DFT results

Compound  Case  Theory  Remark  Infrared band strength per cell for out-of-plane polarisation [km/mol]
α-cristobalite SiO2(101) slab bearing 4.9 single silanols (≡Si-OH) per square nanometer of surface  band of the Hf-O stretch of O bonded to Hf and In (mixed with the motion of the slab's own bonds; one mode per cell) at the reacting site after the step Hf-O-H* + InMe3 → Hf-O-InMe2* + CH4 (earlier: HfCl4 binds at O-H and loses Cl as HCl, then H2O replaces the grafted group's Cl with OH, releasing HCl (three times)), slab model with a cell area of 1.6 nm²  rev-vdW-DF2  not checked against measurements; the product may have lower forms; less sure, as it couples to atoms that were held  41
Si(110) with adsorbed H covering the rest of the surface  band of the antisymmetric deformation of SiH3 bonded to Ge (mixed with the antisymmetric deformation of SiH3 bonded to Si; 2 modes per cell) at the reacting site after the step Si2H6(g) → SiH3* + SiH3* (at two bonded surface atoms (bare Si and bare Ge)), slab model with a cell area of 1.3 nm²  rev-vdW-DF2  not checked against measurements; the product may have lower forms  4.0